Simulation summary

r²SCAN gives La4C4SO3 [#8] a mean interatomic distance between oxygen and its 4 nearest neighbouring atoms of 2.455 Å and a mean interatomic distance between sulfur and its 4 nearest neighbouring atoms of 2.758 Å.

HSE predicts that ZnCd2MgSO3 [#6] has a mean interatomic distance between oxygen and its 4 nearest neighbouring atoms of 2.117 Å and a mean interatomic distance between sulfur and its 4 nearest neighbouring atoms of 2.399 Å.

HSE predicts that ZnCd2MgS3O [#6] has a mean interatomic distance between oxygen and its 4 nearest neighbouring atoms of 2.154 Å and a mean interatomic distance between sulfur and its 4 nearest neighbouring atoms of 2.462 Å.

r²SCAN predicts that AlZn2AgS2O2 [#42] has a mean interatomic distance between oxygen and its 4 nearest neighbouring atoms of 2.077 Å.